| Compound | Symmetry | Functional | Result |
|---|---|---|---|
| Cd$_{5}$Ag | P$\bar{6}$m2 | PBEsol | c-axis resistivity–mean free path product 15.80 10⁻¹⁶ Ω m²; polycrystalline Poisson's ratio ν (Hill average) 0.373; longitudinal sound velocity v$_{l}$ (polycrystalline) 3.226 km/s; isotropic aggregate V$_{S}$ 1.452 km/s; θ$_{D}$^el 180.5 K |
| HfZr3W4N4 | I4mm | HSE06 | elastic stiffness constant C$_{33}$ 496.5 GPa; elastic stiffness constant C$_{44}$ 143.4 GPa; polycrystalline Poisson's ratio ν (Hill average) 0.262; longitudinal sound velocity v$_{l}$ (polycrystalline) 6.214 km/s; isotropic aggregate V$_{S}$ 3.531 km/s; θ$_{D}$^el 492.9 K |